Simulation summary

compound, symmetry, functional, remark, result
MgIn6Sn5, Cmmm, r2SCAN meta-GGA, -, worst-axis resistivity scaling figure of merit ρ0 × λ 10.1 ×10⁻¹⁶ Ω m²
Sc2CrAuC, P4/mmm, r2SCAN meta-GGA, -, magnetic moment on the scandium atom -0.04 Bohr magnetons; magnetic moment on the chromium atom 2.21 Bohr magnetons; magnetic moment on the carbon atom -0.17 Bohr magnetons
K3MgPu2O9, P-3m1, r2SCAN meta-GGA, -, electron effective mass in the ab plane 3.6 m₀; effective mass of electrons along the crystallographic c axis 28 m₀
ScInBr4, C2/m, r²SCAN+rVV10, -, density of states effective mass of holes 1.9 m₀; Nv at 300 K 6.6e+19 cm^-3; splitting of the top two valence bands 0.94 eV
GdHICl, P63mc, HSE06 hybrid DFT, -, computed minimum direct energy gap 4.34 eV; computed band gap including spin-orbit coupling 3.87 eV
AgBi3O6, Cmc21, r2SCAN meta-GGA, -, wavelength at the reflectance minimum 550 nm; dip reflectance 16 %
TiTa2O6, C2/m, r²SCAN+U, -, density of states effective mass for electrons 3.4 m₀; CB effective density of states at 300 K 1.6e+20 cm^-3; energy of the next same-spin conduction band above the lowest conduction band 0.01 eV; valence-band hole effective mass 1.1 m₀; density of states effective mass of holes 2.5 m₀; Nv at 300 K 9.6e+19 cm^-3
Ag2MgSbSe4, I-4, r²SCAN+rVV10, -, average Bader charge of Ag 0.33 e; average Bader charge of Mg 1.64 e; average Bader charge of Sb 1.05 e; average Bader charge of Se -0.84 e
BaAgAmSe3, Cmcm, r²SCAN+rVV10, -, Vzz(Ag) -2.45 ×10²¹ V/m²; asymmetry parameter of the electric field gradient at Ag 0.95; Vzz(Ba) -1.32 ×10²¹ V/m²; asymmetry parameter of the electric field gradient at Ba 0.01; magnitude of CQ(Ba) 7.55 MHz; position of the highest-frequency peak in the barium NQR spectrum 3.77 MHz
CrPO4, Pnma, r²SCAN+U, "Some of its fitted couplings may be false, so none of these values can be relied on", mean Cr spin magnetic moment including the spin polarization it induces 3 Bohr magnetons
Y4Ir2Zn, R-3m, r2SCAN meta-GGA, -, Vzz(Zn) -0.28 ×10²¹ V/m²; asymmetry parameter of the electric field gradient at Zn 0.00; magnitude of CQ(Zn) 0.823 MHz; position of the highest-frequency peak in the zinc NQR spectrum 0.247 MHz
MoRh2Zn, P4/mmm, r2SCAN meta-GGA, -, imaginary dielectric function ε2 (interband only) at 3 eV 20; imaginary dielectric function ε2 (interband only) at 5 eV 8.1
CoH4C6O3, P-1, r²SCAN+rVV10, -, 2p-projected electron count per O site in the occupied bands 4.4; DOS-weighted average of E − E_VBM over occupied O 2p states -6.69 eV
K2P3, Fddd, r²SCAN+rVV10, -, modulus of rigidity (G) 11.1 GPa; Young's modulus 28.2 GPa; Poisson's ratio ν 0.28; density 2.03 g/cm³; bulk modulus B 20.6 GPa; universal anisotropy index A^U 0.15
TiTa5Mn4, P4/mmm, r2SCAN meta-GGA, -, mean interband ε″ (800–2500 nm) 30
Y2Pt4CuSb3, P-4m2, r2SCAN meta-GGA, -, first-neighbor distance r(Pt–Sb) 2.52 Å; first-neighbor distance r(Pt–Cu) 2.58 Å; first-neighbor distance r(Y–Sb) 3.34 Å